{"formula": "MgAl2GeAs4", "sg": "I-4", "xc": "r²SCANh, of the electrons alone, at long wavelengths", "birefringence Δn": 0.018, "optical refractive index": 2.982}
{"formula": "perovskite YFeO3", "xc": "HSE06, on the structure from r²SCAN+U, of the electrons alone, at long wavelengths", "birefringence Δn": 0.051, "optical refractive index": 2.230, "expt.": "size of the birefringence = 0.034 (single crystal, n_a - n_b, light along c, wavelengths 1100-1800 nm; later compensator data somewhat smaller, polarization rotation spectrum)"}
{"formula": "LuY(BO3)2", "sg": "R-3", "xc": "r²SCAN0, of the electrons alone, at long wavelengths", "birefringence Δn": 0.069, "optical refractive index": 1.728}
{"formula": "K2Hf3O6(O2)", "sg": "Pmmn", "xc": "r²SCAN0, of the electrons alone, at long wavelengths", "birefringence Δn": 0.072, "optical refractive index": 1.639}
{"formula": "La4Sc3AlO12", "sg": "P21/c", "xc": "r²SCAN, of the electrons alone, at long wavelengths", "birefringence Δn": 0.036, "optical refractive index": 2.139}
{"formula": "CaMo2O7", "sg": "P21", "xc": "r²SCANh, of the electrons alone, at long wavelengths", "birefringence Δn": 0.089, "optical refractive index": 1.642}
{"formula": "SrBe3O4", "sg": "P-62c", "xc": "r²SCAN, of the electrons alone, at long wavelengths", "birefringence Δn": 0.015, "optical refractive index": 1.726}
{"formula": "SnBrF", "sg": "P21/c", "xc": "r²SCAN, of the electrons alone, at long wavelengths", "birefringence Δn": 0.126, "optical refractive index": 2.000}
{"formula": "LiBa3Ta2O5(BO3)2F", "sg": "Amm2", "xc": "r²SCAN, of the electrons alone, at long wavelengths", "birefringence Δn": 0.067, "optical refractive index": 1.893}
{"formula": "MgGaTiN3", "sg": "Cc", "xc": "r²SCAN, of the electrons alone, at long wavelengths", "birefringence Δn": 0.081, "optical refractive index": 2.414}
{"formula": "MgAl2SiN4", "sg": "P21", "xc": "r²SCAN, of the electrons alone, at long wavelengths", "birefringence Δn": 0.039, "optical refractive index": 2.041}
{"formula": "NaCuMgTiO4", "sg": "P21/m", "xc": "r²SCAN+U, of the electrons alone, at long wavelengths", "birefringence Δn": 0.290, "optical refractive index": 2.137}